Computed values

NiAl (Pm-3m), Sb migration by the vacancy mechanism, on Al's site, paired with a vacancy of Al / optB86b-vdW on r²SCAN geometries (remark: the same calculation in r2SCAN missed its lab check; an upper bound) / activation energy for diffusion with a frozen-in vacancy concentration 1.43 eV
tetragonal N2TaTi (I41/amd), Rh diffusing by the vacancy mechanism, ordered alloy, substitutional on the N site, paired with a N vacancy / PBEsol on r²SCAN geometries (remark: the same calculation in r2SCAN missed its lab check) / activation energy for diffusion with a frozen-in vacancy concentration 2.05 eV
hexagonal NTa (P-6m2), Ir diffusing by the vacancy mechanism, substitutional on the Ta site, paired with V_Ta / RPBE on r²SCAN geometries (remark: the same calculation in r2SCAN missed its lab check; may not be converged with the cell's size) / activation energy for diffusion with a frozen-in vacancy concentration 2.10 eV
hexagonal B2Ti (P6/mmm), Ta diffusing by the vacancy mechanism, substitutional on the Ti site, paired with V_Ti / optB86b-vdW on r²SCAN geometries (remark: the same calculation in r2SCAN missed its lab check; may not be converged with the cell's size) / activation energy for diffusion with a frozen-in vacancy concentration 7.20 eV
cubic NiSi2 (Fm-3m), Ir diffusing by the vacancy mechanism, from substitutional Ir on the Si sublattice plus an Si vacancy, the most stable pair having Ir on an Ni site / optB86b-vdW on r²SCAN geometries (remark: the same calculation in r2SCAN missed its lab check; may not be converged with the cell's size; an upper bound) / activation energy for diffusion with a frozen-in vacancy concentration 1.40 eV
cubic AlRh (Pm-3m), Ca diffusing by the vacancy mechanism, substitutional on the Rh site, paired with V_Rh / RPBE on r²SCAN geometries (remark: the same calculation in r2SCAN missed its lab check; may not be converged with the cell's size; an upper bound) / activation energy for diffusion with a frozen-in vacancy concentration 2.97 eV
OsAl (Pm-3m), K migration by the vacancy mechanism, on Al's site, paired with a vacancy of Al / optB86b-vdW on r²SCAN geometries (remark: the same calculation in r2SCAN missed its lab check) / activation energy for diffusion with a frozen-in vacancy concentration 2.14 eV
tetragonal N3Nb4 (I4/mmm), Ni diffusing by the vacancy mechanism, substitutional on the Nb site, paired with V_Nb / r²SCAN (remark: this method missed its lab check; a lower path may be missing) / activation energy for diffusion with a frozen-in vacancy concentration 3.20 eV
hexagonal B2Zr (P6/mmm), Li diffusing by the vacancy mechanism, substitutional on the Zr site, paired with V_Zr / RPBE on r²SCAN geometries (remark: the same calculation in r2SCAN missed its lab check; may not be converged with the cell's size; a lower, disordered structure isn't counted) / activation energy for diffusion with a frozen-in vacancy concentration 4.77 eV
cubic RuSi (Pm-3m), Be diffusing by the vacancy mechanism, substitutional on the Ru site, paired with V_Ru / optB86b-vdW on r²SCAN geometries (remark: the same calculation in r2SCAN missed its lab check; an upper bound) / activation energy for diffusion with a frozen-in vacancy concentration 2.94 eV
hexagonal NbSi2 (P6222), Au diffusing by the vacancy mechanism, substitutional on the Nb site, paired with V_Nb / RPBE on r²SCAN geometries (remark: the same calculation in r2SCAN missed its lab check; an upper bound) / activation energy for diffusion with a frozen-in vacancy concentration 4.52 eV
TaC (Fm-3m), In migration by the vacancy mechanism, on C's site, paired with a vacancy of C / PBEsol on r²SCAN geometries (remark: the same calculation in r2SCAN missed its lab check) / activation energy for diffusion with a frozen-in vacancy concentration 2.97 eV
trigonal NV2 (P-31m), Re diffusing by the vacancy mechanism, on the V sublattice, in a pair with one V vacancy / PBEsol on r²SCAN geometries (remark: the same calculation in r2SCAN missed its lab check) / activation energy for diffusion with a frozen-in vacancy concentration 3.04 eV
orthorhombic MoN (Pnma), Fe diffusing by the vacancy mechanism, Mo-site substitution plus Mo vacancy, b < c < a cell convention / r²SCAN (remark: this method missed its lab check; the perfect host can distort, which makes this less sure) / activation energy for diffusion with a frozen-in vacancy concentration 2.21 eV
Ni3Si (Pm-3m), Os migration by the vacancy mechanism, on Ni's site, paired with a vacancy of Ni / r²SCAN (remark: this method missed its lab check) / activation energy for diffusion with a frozen-in vacancy concentration 1.29 eV
orthorhombic Si2Zr (Cmcm), Ir diffusing by the vacancy mechanism, substitutional on the Si site, bound to V_Si, lattice parameters c < a < b / r²SCAN (remark: this method missed its lab check) / activation energy for diffusion with a frozen-in vacancy concentration 1.75 eV
cubic CTi (Fm-3m), Y diffusing by the vacancy mechanism, substitutional on the Ti site, paired with V_Ti / PBEsol on r²SCAN geometries (remark: the same calculation in r2SCAN missed its lab check; an upper bound; a lower path may be missing) / activation energy for diffusion with a frozen-in vacancy concentration 4.63 eV
tetragonal Al3Ru2 (I4/mmm), Zr diffusing by the vacancy mechanism, from substitutional Zr on the Ru sublattice plus an Ru vacancy, the most stable pair having Zr on an Al site / optB86b-vdW on r²SCAN geometries (remark: the same calculation in r2SCAN missed its lab check) / activation energy for diffusion with a frozen-in vacancy concentration 2.67 eV
Nb2N (P-31m), Mg migration by the vacancy mechanism, on Nb's site, paired with a vacancy of Nb / optB86b-vdW on r²SCAN geometries (remark: the same calculation in r2SCAN missed its lab check) / activation energy for diffusion with a frozen-in vacancy concentration 3.13 eV
hexagonal NV (P-6m2), K diffusing by the vacancy mechanism, on the V sublattice, in a pair with one V vacancy / PBEsol on r²SCAN geometries (remark: the same calculation in r2SCAN missed its lab check; a structure wasn't relaxed in its final electronic state) / activation energy for diffusion with a frozen-in vacancy concentration 1.90 eV
hexagonal MoP (P-6m2), Fe diffusing by the vacancy mechanism, substitutional on the P site, paired with V_P / optB86b-vdW on r²SCAN geometries (remark: the same calculation in r2SCAN missed its lab check; an upper bound) / activation energy for diffusion with a frozen-in vacancy concentration 1.81 eV
Ta2N (P-31m), Cd migration by the vacancy mechanism, on Ta's site, paired with a vacancy of Ta / optB86b-vdW on r²SCAN geometries (remark: the same calculation in r2SCAN missed its lab check) / activation energy for diffusion with a frozen-in vacancy concentration 3.41 eV
tetragonal NTi2 (P42/mnm), Ga diffusing by the vacancy mechanism, substitutional on the Ti site, paired with V_Ti / r²SCAN (remark: this method missed its lab check) / activation energy for diffusion with a frozen-in vacancy concentration 1.90 eV
hexagonal B2Nb (P6/mmm), Na diffusing by the vacancy mechanism, substitutional on the Nb site, paired with V_Nb / optB86b-vdW on r²SCAN geometries (remark: the same calculation in r2SCAN missed its lab check) / activation energy for diffusion with a frozen-in vacancy concentration 6.25 eV